Calculated properties

Ge9Si5 in R3m by r2SCAN => lattice constant a 3.948 Å, lattice constant c 67.66 Å, density 4.332 g/cm³, mean distance to the nearest neighbour 2.404 Å
LaPtGe3 in I4mm, #107, ε_[001] = -1.5%, uniaxial by r2SCAN => volume 20.2 Å³/atom